Simulation summary

[GLLB-SC] ordered Al0.5Ga0.5P0.5As0.5 [No. 115], (4+4) SL: hole mass (harmonic mean over directions) = 0.293 m_e